DFT results

Calculations on Co2PtSb6 [P-31m, No. 162] with r²SCAN yield a volume-normalised absorption cross-section of a small spherical particle in water over 400–700 nm of 8.5 μm²/μm³ and a volume-normalised absorption cross-section of a small spherical particle in water over 700–1350 nm of 3.3 μm²/μm³.
With r²SCAN, we obtain for NbBeSi [Pnma, No. 62] a volume-normalised absorption cross-section of a small spherical particle in water over 400–700 nm of 13 μm²/μm³ and a volume-normalised absorption cross-section of a small spherical particle in water over 700–1350 nm of 4.5 μm²/μm³.
Calculations on NdAuGe [P63mc, No. 186] with r²SCAN yield a volume-normalised absorption cross-section of a small spherical particle in water over 400–700 nm of 18 μm²/μm³ and a volume-normalised absorption cross-section of a small spherical particle in water over 700–1350 nm of 2.4 μm²/μm³.
With r²SCAN, we obtain for Ni8GaAs2 [Immm, No. 71] a volume-normalised absorption cross-section of a small spherical particle in water over 400–700 nm of 21 μm²/μm³ and a volume-normalised absorption cross-section of a small spherical particle in water over 700–1350 nm of 4.4 μm²/μm³.